Sc4BBrCl4 (space group No. 12), (010) face, slab thickness = 5.3 Å; PBEsol; density of states within about 0.2 eV of the Fermi level 0.688 states/eV per atom
Ru2NiAl2 (space group No. 107), (110) face, slab thickness = 8.3 Å; r2SCAN; density of states within about 0.2 eV of the Fermi level 0.899 states/eV per atom
Ba2LaAg6 (space group No. 191), (10-10) face, slab thickness = 14.4 Å; PBEsol; density of states within about 0.2 eV of the Fermi level 0.648 states/eV per atom
In2BiO5 (space group No. 15), (100) face, slab thickness = 10.3 Å; r2SCAN (remark: doubtful: the cell's symmetry or starting geometry may have kept it from a lower structure); density of states within about 0.2 eV of the Fermi level 0.330 states/eV per atom
Ti3Al7 (space group C2/m), (110) surface, 15.0 Å film; LDA; density of states within about 0.2 eV of the Fermi level 0.513 states/eV per atom
CrZrTaC3 (space group No. 44), (010) face, slab thickness = 8.9 Å; WC; density of states within about 0.2 eV of the Fermi level 0.503 states/eV per atom; spin polarisation near the Fermi level 51.73 %; largest spin moment on one atom 2.248 μB
Ti2Ni3Si4 (space group No. 64), (110) face, slab thickness = 7.0 Å; HSE06; density of states within about 0.2 eV of the Fermi level 0.299 states/eV per atom
HfZrCS (space group No. 160), (11-20) face, slab thickness = 10.1 Å; HISS; density of states within about 0.2 eV of the Fermi level 0.232 states/eV per atom
Sc5As4Se (space group I4/m); LDA; density of states within about 0.2 eV of the Fermi level 0.229 states/eV per atom
Ca2YAu2AgIn3 (space group No. 38), (010) face, slab thickness = 20.3 Å; LDA (remark: doubtful); density of states within about 0.2 eV of the Fermi level 0.603 states/eV per atom
Ru2RhNi2Al5 (space group No. 99), (110) face, slab thickness = 6.3 Å; HSE06; density of states within about 0.2 eV of the Fermi level 0.241 states/eV per atom
ScPd6Sn2 (space group No. 189); r2SCAN+SOC; density of states within about 0.2 eV of the Fermi level 0.273 states/eV per atom